Simulation summary

Calculations on the reaction Mo(NH2)Cp2* → MoCp2(NH)* + H* on Mo/N-terminated β-Mo2N(001) with harmonic transition-state theory on RPBE//rev-vdW-DF2 yield a log10 of the forward rate constant in s⁻¹ at 200 °C of 2.6, a log10 of the forward rate constant in s⁻¹ at 300 °C of 4.5 and a log10 of the forward rate constant in s⁻¹ at 400 °C of 5.8.